Computed values

| Crystal | System | Method | Mean O–host bond length with O in the top atomic layer [Å] | d_mean of the O–host bonds, O in the 2nd atomic layer [Å] | Mean bond length ⟨d(O–host)⟩ for O at a site in the 6th atomic layer [Å] |
|---|---|---|---|---|---|
| clean (110)-oriented GaP surface | neutral O atom on P's site, in-plane supercell area 1.25 nm² | r2SCAN+rVV10 | 1.98 | 2.13 | 2.13 |